Calculations on LaCeHgO2 (I4mm) with r2SCAN yield a distance between the nearest cerium and oxygen atoms of 2.33 Å, a distance between the nearest lanthanum and oxygen atoms of 2.40 Å and a distance between the nearest lanthanum and mercury atoms of 3.54 Å. Calculations on AgF8Li2Pt (Cmmm, No. 65) with r2SCAN yield a distance between the nearest platinum and fluorine atoms of 1.94 Å, a distance between the nearest lithium and fluorine atoms of 2.01 Å and a distance between the nearest silver and fluorine atoms of 2.03 Å.